First-principles data

Q: What does r²SCAN + spin-orbit coupling give for Ni2LuSi2 (space group I4/mmm, #139) (r2SCAN-optimized geometry)?
A: The product of bulk resistivity and electron mean free path for current along a, with constant mean free path is 11.6 ×10⁻¹⁶ Ω m², the (ρ₀λ)_c, constant mean free path is 7.46 ×10⁻¹⁶ Ω m² and the constant-mean-free-path ρλ (harmonic mean over the three principal axes) is 9.77 ×10⁻¹⁶ Ω m².

Q: What does RPBE give for manganese at the coincidence-lattice interface of ruthenium (0001) with the nitrogen-terminated (111) face of TiN (one impurity atom per 1.01 nm², near-coincidence match of 16:13 surface cells, in-plane rotation 13.9°, misfit accommodated by straining TiN 0.3% and 0.3%) (remark: the same calculation in r2SCAN missed its lab check; an idealized interface, with no sites tried inside the TiN)?
A: The ΔW_sep per solute atom (Rice-Wang), solute on the Ru fracture surface, negative for embrittlement is 0.47 eV.

Task: estimate the LAK ΔSCF on r²SCAN geometries result for a Ga atom (with a share of the trapped electrons; neighbours O at 1.84, 1.86 and 1.90 Å; nearest metal Zn at 2.55 Å; 1.73 Å from the defect) at an O vacancy (charge 0; the missing O was bonded to 1 In, 1 Ga and 2 Zn; nearest metals Ga at 1.7 Å, Zn at 1.7 Å, In at 1.8 Å, Zn at 2.3 Å and In at 3.4 Å) in amorphous phase of In-Ga-Zn-O with 1:1:2 cation stoichiometry (remark: not checked against measurements; a learned potential made the glass).
Answer: gallium 2p core-level binding energy minus its mean value in the film without defects -0.62 eV

Task: estimate the rev-vdW-DF2//r²SCAN+rVV10 result for the reaction MoO2Cl2 → MoO2Cl* + Cl* at a full inhibitor layer of bis(dimethylamino)dimethylsilane (bound by SiMe2(NMe2)2 → SiC4H12N* + C2H6N*; 1.3 per nm²), less one molecule per cell, on clean W(110) surface (1.48 nm² periodic slab model) (remark: not checked against measurements).
Answer: reaction energy to the adsorbed products, relative to the separated reactants -4.93 eV